Within DFT (LDA), neutral V$_\text{Ca}$ in CaAsP$_2$ (space group #2) (32-atom cell, chemical potentials of the pure elements) (remark: doubtful: it includes the strain energy of another functional's geometry) is found to have a defect formation energy of 4.1 eV.
Ni5SbGe2S8 (space group I-4m2) (far pair) was studied in DFT-PBEsol (remark: doubtful), where its pair interaction energy (negative = attractive) equals -0.124 eV.
Sr$_2$MgS$_2$I$_2$ (space group #139) was studied in DFT-PBEsol, where its bulk modulus equals 39 GPa.
Zr$_3$Rh$_2$AuAl$_3$ (space group #189) was studied in DFT-PBEsol, where its bulk modulus equals 155 GPa.
Neutral H$_\text{i}$ in Ta$_3$Mo$_5$ (space group #229) (32-atom host supercell, Ta-rich regime) was studied in DFT-PBEsol, where its defect formation energy equals 0.0 eV.
Within DFT-PBEsol, Bi$_\text{S}$ (site 1 of 3) in BeLa$_3$AlS$_7$ (space group #173) (substitution level 1/28) is found to have a total magnetization of the cell of 1 μB and a largest local magnetic moment (spin contribution) of 0.172 μB.
Within DFT-HSE06, H$_\text{O}$ (site 4 of 5) in alpha-SrSiO$_3$ (space group #15) (substitution level 1/18) (remark: doubtful: it includes the strain energy of another functional's geometry) is found to have a substitutional energy of 7.3 eV.
Ta substituting for Nb in NbRu3Si2 (space group P4/mmm) (1 in 4) was studied in DFT-r2SCAN, where its lattice constant a equals 2.914 angstrom, its cell parameter along the c axis equals 9.497 angstrom, its average distance from the dopant site to its 14 nearest neighbors equals 2.890 angstrom and its relative change in mean atomic volume equals -0.025 %.
Neutral Mg$_\text{Mn}$ (site 1 of 2) in MgMn$_2$P$_2$O$_8$F$_2$ (space group #1) (supercell of 30 atoms) was studied in DFT-r2SCAN, where its theoretical occupied-unoccupied gap equals 0.425 eV.
Within DFT-r2SCAN, neutral O$_\text{i}$ in RaCoTeO$_6$ (space group #149) (supercell of 27 atoms) is found to have a density of electronic states g(E) within roughly 0.4 eV on either side of the Fermi level of 0.218 states/eV per atom, a degree of spin polarisation around E$_F$ of -92.23 %, a total magnetization of the cell of 4.999 μB and a largest local magnetic moment (spin contribution) of 1.142 μB.
Within AM05, HfTaPt$_2$Si$_2$ (space group #31) (remark: doubtful: it includes the strain energy of another functional's geometry) is found to have a mixing enthalpy with respect to Pnma HfPtSi and Pnma TaPtSi of 4.967 meV atom⁻¹.
A (100) thin film of Ba$_3$Al$_2$Sn$_2$ (thickness t ≈ 11 Å) was studied in HISS, where its theoretical band gap equals 0.0 eV.
Within DFT-r2SCAN, LaFeSi$_3$ (space group #107) is found to have a density of electronic states g(E) within roughly 0.2 eV on either side of the Fermi level of 0.440 states/eV per atom.
Within r2SCAN+SOC, Zn$_\text{Hg}$ (site 1 of 3) in Cd$_2$Hg$_5$Te$_7$ (space group #119) (substitution level 1/10) (remark: doubtful: it includes the strain energy of another functional's geometry) is found to have a substitutional energy of -0.6 eV.
Within DFT-r2SCAN, the (10-10) surface of Pd6Ge2As (space group P-62m) (11.9 Å film) is found to have an electron work function of 4.7 eV.
WCo$_4$NiSi$_9$ (space group #160) was studied in v2-sregTM, where its density of electronic states g(E) within roughly 0.4 eV on either side of the Fermi level equals 0.316 states/eV per atom.
ZrMoTe$_4$ (space group #8) was studied in rev-vdW-DF2 (remark: doubtful: it includes the strain energy of another functional's geometry), where its enthalpy of formation equals -0.4 eV atom⁻¹.
the Nb$_2$MoGa$_2$ (101) surface (space group #127) (slab thickness = 7.8 Å) was studied in PBEsol+DMFT, where its maximum long-time d-shell magnetic moment in the paramagnetic phase equals 0.129 μB, its maximum equal-time d-shell moment equals 1.806 μB and its m*/m$_{band}$ equals 1.112.
As measured, Pd2Si (P-62m) has a formation enthalpy of -0.8297 eV/atom. Pd2Si (space group Fm-3m) was studied in DFT-HSE06 (remark: doubtful: it includes the strain energy of another functional's geometry), where its enthalpy of formation equals -0.7 eV atom⁻¹.
the MoPt$_3$ (100) surface (space group #139) (slab thickness = 7.7 Å) was studied in mBEEF, where its electron work function equals 5.5 eV.
Neutral Se$_\text{i}$ in Ga$_8$TeSe$_5$S$_2$ (space group #156) (48-atom cell, chemical potentials of the pure elements) was studied in HSE06+D3(BJ) (remark: doubtful: it includes the strain energy of another functional's geometry), where its defect formation energy equals 0.6 eV.
Ti2Pd3 (space group Cmcm) was studied in DFT-HSE06, where its density of electronic states g(E) within roughly 0.2 eV on either side of the Fermi level equals 0.489 states/eV per atom.
the MnIr$_2$Al$_3$ (110) surface (space group #123) (slab thickness = 8.3 Å) was studied in HSE12, where its density of electronic states g(E) within roughly 0.2 eV on either side of the Fermi level equals 0.311 states/eV per atom, its degree of spin polarisation around E$_F$ equals -21.40 % and its largest local magnetic moment (spin contribution) equals 4.481 μB.
Within DFT-HSE06, SmRuGe (space group P4/nmm) is found to have a theoretical band gap of 0.0 eV.